Calculated properties

## Al2Cu (space group No. 164), (0001)-plane biaxial strain: +1%
GGA-PBEsol results
remark: doubtful
strain energy per atom: 1.588 meV per atom